Computed values

amorphous InGaZnO_x (In/Ga/Zn molar ratio 1/3/6), O vacancy holding one H (charge 0; as H on metal; the missing O was bonded to 3 In and 1 Zn; nearest metals Zn at 2.3 Å, In at 2.3 Å, In at 2.3 Å, In at 2.6 Å and In at 3.0 Å) | HSE06 on r2SCAN geometries (remark: not checked against measurements; a learned potential made the glass; it may ionize in a larger cell; this form is never the stable one in HSE06) | standard deviation σ of the entire In, Ga and H hyperfine pattern in ESR: 564.2 mT | overall ESR hyperfine broadening from In, Ga and H nuclei (standard deviation σ, single dominant nucleus excluded): 46.1 mT | spin-density participation ratio normalised to a cell of about 150 atoms: 0.045
amorphous Ga2O3 (a-Ga2O3), O vacancy (charge +1) | LAK on r2SCAN geometries (remark: not checked against measurements; a learned potential made the glass; such forms are almost never the stable ones; some sites may ionize in a larger cell; some sites aren't minima in HSE06) | square root of the second central moment of the full In, Ga and H EPR hyperfine pattern (mean over 36 sites): 111.6 mT | standard deviation σ of the entire electron paramagnetic resonance spectrum due to indium, gallium and hydrogen hyperfine splittings, smallest of 36 sites: 49.2 mT | greatest overall electron spin resonance rms line width due to In, Ga and H hyperfine structure among 36 sites: 218.8 mT | 1σ scatter over 36 sites in the square root of the second central moment of the full ESR spectrum from In, Ga and H hyperfine splittings: 41.1 mT